## barium strontium zirconium oxide (BaSrZr₂O₆) (Pmm2)
MACE-MPA-0 (machine-learned potential) results
formation energy from the elements: -3.37 eV per atom